Calculated properties

Within RPBE//rev-vdW-DF2, *CH3C(CH2)CHC(CH3)CH2O + *O → *CH3C(CH)CHC(CH3)CH2O + *OH on Ru(10-11) (remark: not checked against measurements) is found to have a ΔE_rxn (species adsorbed separately) of 0.15 eV.

the reaction MoCp(NH)* → Mo(Cp)* + NH* on Mo/N-terminated β-Mo2N(001) was studied in r²SCAN+rVV10//rev-vdW-DF2 (remark: this method puts whole depositions too far uphill), where its ΔE_rxn (species adsorbed separately) equals 0.65 eV.

the reaction SiH3SiH2SiH2* → SiH2SiH2* + SiH3* on Si/Ti-terminated C54-TiSi2(131) (axes a < b < c) was studied in RPBE//rev-vdW-DF2 (remark: not checked against measurements; a bond is so stretched that an adsorbate may be little more than its pieces), where its ΔE_rxn (species adsorbed separately) equals -0.66 eV.

Within r²SCAN+rVV10//rev-vdW-DF2, loss of one H atom from adsorbed CH3NCCH2 to the surface, forming CH2CNCH2* and H*, on Si-terminated NiSi2(111) (remark: not checked against measurements) is found to have a ΔE_rxn (species adsorbed separately) of 0.61 eV.

Within rev-vdW-DF2, SiF4* → SiF3* + F* on Ir(111) (remark: not checked against measurements) is found to have a ΔE_rxn (species adsorbed separately) of 0.48 eV.

the reaction BH2OH* → BH2* + OH* on Mo(111) was studied in RPBE//rev-vdW-DF2 (remark: not checked against measurements), where its ΔE_rxn (species adsorbed separately) equals -0.52 eV.

The reaction [CHO2]* + Ru(tmm)(CO)3 → [CHO2]Ru(tmm)(CO)2* + CO (Ru(tmm)(CO)3 = tricarbonyl(trimethylenemethane)ruthenium) at a full inhibitor layer of HCOOH (bound by HCOOH + OH* → CHO2* + H2O; 4.1 per nm²), less one molecule per cell, on a-SiO2 with a surface OH coverage of 4.1 per nm² (1.45 nm² cell) was studied in r²SCAN+rVV10 (remark: not checked against measurements; one patch of a glass that a learned potential made; the slab has a lower form), where its ΔE_rxn (separated reactants → adsorbed products) equals 0.69 eV and its net reaction energy with reactants and products at infinite separation equals 0.84 eV.

Within r²SCAN+rVV10//rev-vdW-DF2, the reaction AlCpCl2* → AlCpCl* + Cl* on Al/Ir-terminated IrAl(110) (remark: this method puts whole depositions too far uphill) is found to have a ΔE_rxn (species adsorbed separately) of 0.01 eV.

Within optB88-vdW//rev-vdW-DF2, H abstraction from adsorbed BHOC(CF3)(CHC(CF3)(O)), giving BOC(CF3)(CHC(CF3)(O))* + H*, on Cu(111) (remark: not checked against measurements) is found to have a ΔE_rxn (species adsorbed separately) of 0.12 eV.

the reaction Rh(CO)2* → Rh(CO)* + CO* on Si-terminated MnP-type RhSi(011) (axes b < a < c) was studied in optB88-vdW//rev-vdW-DF2 (remark: this method puts whole depositions too far uphill), where its ΔE_rxn (species adsorbed separately) equals 0.55 eV.

Within optB88-vdW//rev-vdW-DF2, the cleavage of cyclo[CH(SiCl)CHCHCHCH]* to give C5H5* and SiCl* over Si-terminated IrSi(011) (unit cell with b < a < c) (remark: not checked against measurements) is found to have a ΔE_rxn (species adsorbed separately) of 0.29 eV.

the reaction Si2* → 2 Si* on Rh(211) was studied in RPBE//rev-vdW-DF2 (remark: not checked against measurements; an adsorbate's atoms are at most weakly bonded to each other), where its ΔE_rxn (species adsorbed separately) equals -0.23 eV.